Calculated properties

crystal	space group	system	functional	remark	calculated band gap [eV]
Zn2PtO4	Imma, no. 74	Imma order with 46% unlike pairs	DFT-HSE06	-	1.49
Ba4AsCl5	Immm, no. 71	-	DFT-HSE06	-	2.27
ordered Sr0.2Ca0.8Ag	P4/mmm, no. 123	+0.5% biaxial strain in the (001) plane	DFT-HSE06	-	0.00
LaP2	Fm-3m	-	DFT-HSE06	-	0.00
NbV2Ge	Ama2, no. 40	on the lattice of NbV2Si	HISS+SOC	-	0.00
Zr2VSi2	P4/mbm, no. 127	-	DFT-r2SCAN	-	0.00
Fe3Ir	P4/mmm, no. 123	+3.6% biaxial strain in the (001) plane	DFT-HSE06	-	0.00
C14H18Ag2Cl4N2	C2/m, no. 12	-3% biaxial strain in the (001) plane	HISS	-	1.55
Fe7Ni3	C2/m, no. 12	-	HISS	-	0.00
Ba2BiBr	R-3m, no. 166	-	PBEsol+D3(BJ)	doubtful: it relaxed to a cell whose proportions differ from the given one's by over 8%	0.87
Mg3YTe4	Cmmm, no. 65	+1% biaxial strain in the (001) plane	DFT-r2SCAN	-	0.00
Ta3Ir4Ag	P4/mmm, no. 123	-	DFT-HSE06	-	0.00